DFT results

Within PBEsol on HSE06 geometries, B on the Si site paired with Cl on the C site in 4H-silicon carbide (4H polytype, charge +1, spin 1/2, on the hexagonal site of C and the quasi-cubic site of Si, about C1 symmetry, nucleus: Si with 4 C at 1.89 to 1.90 Å and 1 Si at 2.64 Å, 2.64 Å from the atom with the most spin) (remark: the isotropic part lacks core polarization) is found to have a ²⁹Si a_iso of -23.3 MHz and a ²⁹Si dipolar hyperfine coupling T (A∥ = a_iso + 2T) of -1.33 MHz.